Ga2In6Te3Se5 (space group #6) (+2% biaxial strain parallel to (001)) was studied in r²SCAN+D3(BJ), where its energy difference ΔE with respect to the unstrained lattice equals 5.781 meV per atom and its mean in-plane stress σ_∥ (positive = tensile) equals 1.488 GPa. Tl6Sb5Bi (space group #115) (-2% strain applied along the [100] axis) was studied in SevenNet-0 (machine-learned potential), where its energy difference ΔE with respect to the unstrained lattice equals 1.026 meV per atom and its longitudinal stress in uniaxial tension (+) or compression (−) equals -0.402 GPa. hexagonal WO3 (space group #191) ([11-20], [1-100] shear strain component = +1.5%) was studied in PET-OMat-S (machine-learned potential), where its energy difference ΔE with respect to the unstrained lattice equals 1.532 meV per atom and its τ equals 2.083 GPa. β-Ag2Te (space group #14) (+1.5% biaxial strain parallel to (001), zero out-of-plane strain) was studied in SevenNet-l3i5 (machine-learned potential), where its energy difference ΔE with respect to the unstrained lattice equals 3.843 meV per atom and its mean in-plane stress σ_∥ (positive = tensile) equals 1.659 GPa. Within GFN1-xTB (tight binding), Ga5P2As3 (space group #160) (uniaxially strained by +2.25% along [11-20], zero transverse strain) is found to have an energy difference ΔE with respect to the unstrained lattice of 3.904 meV per atom and a longitudinal stress in uniaxial tension (+) or compression (−) of 2.323 GPa. Within DFT (PBEsol), a two-dimensional (2D) nanosheet of GeSb2STe3 (uniaxial Δa/a_0 = +1.6% at fixed transverse dimensions, with a the shortest lattice vector) is found to have an energy difference ΔE with respect to the unstrained lattice of 1.367 meV per atom and a 2D uniaxial stress σ (positive in tension) of 1.528 N/m. Within MACE-MPA-0 (machine-learned potential), Al2BiLaO6 (space group #121) (+3.6% biaxial strain parallel to (001)) is found to have an energy difference ΔE with respect to the unstrained lattice of 22.38 meV per atom and a mean in-plane stress σ_∥ (positive = tensile) of 8.368 GPa. 3C-SiC (space group F-43m) (+1% biaxial strain in the (111) plane) was studied in CHGNet 0.3.0 (machine-learned potential), where its energy difference ΔE with respect to the unstrained lattice equals 2.130 meV per atom and its mean in-plane stress σ_∥ (positive = tensile) equals 3.435 GPa. InSrGe (space group #62) (+3% strain applied along the [100] axis) was studied in MACE-MPA-0 (machine-learned potential), where its energy difference ΔE with respect to the unstrained lattice equals 3.634 meV per atom and its longitudinal stress in uniaxial tension (+) or compression (−) equals 1.357 GPa. Within PBE+D3(BJ), W2SSe3 (space group P3m1) (+0.75% biaxial strain in the (0001) plane) is found to have an energy difference ΔE with respect to the unstrained lattice of 1.579 meV per atom and a mean in-plane stress σ_∥ (positive = tensile) of 1.821 GPa. Within PBE+D4+SOC, Hg2STe (space group #115) (uniaxially strained by +1.5% along [001], zero transverse strain) is found to have an energy difference ΔE with respect to the unstrained lattice of 1.138 meV per atom and a longitudinal stress in uniaxial tension (+) or compression (−) of 0.829 GPa. InB3P4 (space group #215) (+0.8% strain applied along the [111] axis) was studied in GFN1-xTB (tight binding), where its energy difference ΔE with respect to the unstrained lattice equals 0.418 meV per atom and its longitudinal stress in uniaxial tension (+) or compression (−) equals 1.073 GPa.